PbS2 (P-3m1) by HSE06 => assured density-of-states mass of the electrons in HSE06 0.16 mₑ, least vertical distance from the electrons' band to the next, near its edge, in HSE06, up to 5 eV 2.75 eV, limited density-of-states mass of the electrons in HSE06 0.16 mₑ
orthorhombic AlSb (Pnnm, #58) by r²SCAN+rVV10 => theoretical band gap 0.30 eV; vs measured: AlSb (phase not stated): band gap = 1.6 eV (indirect, conduction minimum at X)
InBP2 (I-42d), temperature: 300, bands: hse06, carriers: holes, doping: 19 by perturbation theory (r²SCAN) => electronic permittivity, as AMSET was given it 10.9
rhombohedral BaSnF6 (R-3, #148), (41-50) face by r²SCAN => surface energy 0.35 J/m2